Calculated properties

CaAtF [P4/nmm] was studied in HSE06, where its calculated band gap Eg equals 3.96 eV.
Within r2SCAN+rVV10, SrCuScTeSe₂ [Cmcm] is found to have a calculated band gap Eg of 0.64 eV.
Within HSE06, RbNaCdSe₂ [P3m1] is found to have a calculated band gap Eg of 1.64 eV.
Within HSE06, Ba4TiN4 [P-1] is found to have a calculated band gap Eg of 1.67 eV.
K₂Cu₂CrTe₄ [C2/m] was studied in HSE06, where its calculated band gap Eg equals 0.00 eV.
HfTaNi6 [P-6m2] was studied in r2SCAN, where its calculated band gap Eg equals 0.00 eV.
Na6UMo4O18 [P-1] was studied in HSE06, where its calculated band gap Eg equals 4.26 eV.
Er2NiSn6 [Cmmm] was studied in r2SCAN (remark: 4f levels left out), where its calculated band gap Eg equals 0.00 eV.
Within r2SCAN, La₄Ag₂Au₃ [C2/m] is found to have a calculated band gap Eg of 0.00 eV.
Tl₃Np₂PuSe₆ [C2/m] was studied in HSE06, where its calculated band gap Eg equals 1.79 eV.
ZrIrP [P2₁/m] was studied in HSE06, where its calculated band gap Eg equals 0.00 eV.
Within HSE06, Y₂H₂IBr₃ [P3m1] is found to have a calculated band gap Eg of 4.07 eV.
CsTlGeS3 [P-1] was studied in HSE06, where its calculated band gap Eg equals 2.65 eV.
K₂TiHF₇ [P2₁/m] was studied in HSE06, where its calculated band gap Eg equals 7.22 eV.
Within HSE06, Si₂Te₃ [P-31m] is found to have a calculated band gap Eg of 0.00 eV. Measurements on Si2Te3 (hexagonal, P-31c) find a band gap of 1.89 eV.
Within HSE06, Ag5Cl7 [P-1] is found to have a calculated band gap Eg of 0.00 eV.
C₈H₂₀Br₄N₂Pb [P2₁/c] was studied in HSE06, where its calculated band gap Eg equals 3.23 eV.
SrMg₅Sn₃ [Cmcm] was studied in HSE06, where its calculated band gap Eg equals 0.00 eV.
Within HSE06, CsSbCl₄ [C2/m] is found to have a calculated band gap Eg of 4.39 eV.
Within r2SCAN, Pt₈Zn₂Al [C2/m] is found to have a calculated band gap Eg of 0.00 eV.
Within HSE06, Ag₂PbCl₄ [C2/m] is found to have a calculated band gap Eg of 3.92 eV.
Within HSE06, CuFeCrS₄ [P4₁22] is found to have a calculated band gap Eg of 0.21 eV.
C₁₂H₃₆I₄O₆S₆Zn [R-3] was studied in HSE06, where its calculated band gap Eg equals 2.49 eV.
Within HSE06, USeBr [P-1] is found to have a calculated band gap Eg of 1.73 eV.